Calculations on Ag2InBS4 [I-4] (+3% biaxial strain in the (001) plane, other dimensions held) with r²SCAN+D3(BJ) yield a frequency of the lowest Γ-point optical mode (negative values denote imaginary frequencies) of 31.59 1/cm, an ε_∞ (isotropic average) of 6.779 and a n_∞ (orientational average) of 2.604.

Calculations on chalcopyrite CuAlS2 [I-42d] (+1.5% biaxial strain in the (110) plane) with hybrid DFT (HSE06) yield a frequency of the lowest Γ-point optical mode (negative values denote imaginary frequencies) of 77.46 1/cm.

With DFT (r2SCAN), we obtain for Cr₃Si (trichromium silicide) [Fm3̄m] (under uniaxial strain of -1.6% in the [001] direction) (remark: doubtful) a frequency of the lowest Γ-point optical mode (negative values denote imaginary frequencies) of 217.3 1/cm.

With DFT (PBEsol), we obtain for SnCdCuAgS₄ [I4̄] a frequency of the lowest Γ-point optical mode (negative values denote imaginary frequencies) of 44.49 1/cm, a mean κ_lat (T = 300 K) of 2.740 W m-1 K-1, a basal-plane (⊥ c) lattice thermal conductivity at T = 300 K of 2.921 W m-1 K-1, a c-axis κ_lat at 300 K of 2.380 W m-1 K-1 and an isotopically pure lattice thermal conductivity κ_pure at 300 K, averaged over x, y and z of 2.760 W m-1 K-1.

Calculations on Zr3C2N [P-3m1] with hybrid DFT (HSE06) yield a frequency of the lowest Γ-point optical mode (negative values denote imaginary frequencies) of 141.3 1/cm.

Calculations on PbSn₄Se₅ [I4/m] (under 2 GPa) with DFT (r2SCAN) yield a frequency of the lowest Γ-point optical mode (negative values denote imaginary frequencies) of -32.20 1/cm.

With r²SCAN+D3(BJ), we obtain for Sn₂TiSe₆ [C2/m] a frequency of the lowest Γ-point optical mode (negative values denote imaginary frequencies) of -108.7 1/cm.

With hybrid DFT (HSE06), we obtain for PdSr₃Ba₂ [Immm] (biaxially strained by -1.6% in the (001) plane) a frequency of the lowest Γ-point optical mode (negative values denote imaginary frequencies) of 31.27 1/cm.

Calculations on BiSeBr [P63mc] with PET-MAD-S 1.6+D3(BJ) (machine-learned potential) yield a frequency of the lowest Γ-point optical mode (negative values denote imaginary frequencies) of 19.80 1/cm.

Calculations on NiRu₂W [P4/mmm] with DFT (r2SCAN) yield a frequency of the lowest Γ-point optical mode (negative values denote imaginary frequencies) of 113.8 1/cm.

Calculations on tetragonal silver gallium sulfide with DFT (r2SCAN) yield a frequency of the lowest Γ-point optical mode (negative values denote imaginary frequencies) of 34.46 1/cm.

Calculations on C15 NbCo2 [Fd-3m] (+2% uniaxial strain along [111]) with DFT (PBEsol) yield a frequency of the lowest Γ-point optical mode (negative values denote imaginary frequencies) of -82.03 1/cm.